Relaxed structures from a DFT study of a free-standing 1.6 nm thick (110) film of Ta2Si (I4/mcm); 15 atomic layers, both faces Ta-terminated and cut 0.75 Å above the next Si layer

They can include metastable forms, forms that only their symmetry keeps from distorting, and reference structures, such as a clean host or a free molecule. Many lattices were held, and may come from another functional.

A film (8 Si and 14 Ta atoms), relaxed in PBEsol:
22
Lattice="5.0425 0 0 -2.5071 4.3751 0 0 0 29.6" pbc="T T F"
Ta -0.62 3.281 7.907
Si 0.634 1.094 8.103
Si 1.902 3.281 8.103
Ta 3.155 1.094 9.132
Ta 0.615 2.566 10.41
Ta -1.855 3.997 10.41
Ta 3.155 1.094 11.875
Si 0.634 1.094 12.612
Si 1.902 3.281 12.612
Ta -0.62 3.281 13.415
Ta 4.391 0.377 14.8
Ta 1.919 1.81 14.8
Ta -0.62 3.281 16.185
Si 0.634 1.094 16.988
Si 1.902 3.281 16.988
Ta 3.155 1.094 17.725
Ta 0.615 2.566 19.19
Ta -1.855 3.997 19.19
Ta 3.155 1.094 20.468
Si 0.634 1.094 21.497
Si 1.902 3.281 21.497
Ta -0.62 3.281 21.693

A film (8 Si and 14 Ta atoms), relaxed in r2SCAN:
22
Lattice="5.0425 0 0 -2.5071 4.3751 0 0 0 29.6" pbc="T T F"
Ta -0.62 3.281 7.86
Si 0.634 1.094 8.065
Si 1.902 3.281 8.065
Ta 3.155 1.094 9.09
Ta 0.622 2.562 10.384
Ta -1.861 4.001 10.384
Ta 3.155 1.094 11.855
Si 0.634 1.094 12.599
Si 1.902 3.281 12.599
Ta -0.62 3.281 13.402
Ta 4.396 0.375 14.8
Ta 1.914 1.813 14.8
Ta -0.62 3.281 16.198
Si 0.634 1.094 17.001
Si 1.902 3.281 17.001
Ta 3.155 1.094 17.745
Ta 0.622 2.562 19.216
Ta -1.861 4.001 19.216
Ta 3.155 1.094 20.51
Si 0.634 1.094 21.535
Si 1.902 3.281 21.535
Ta -0.62 3.281 21.74
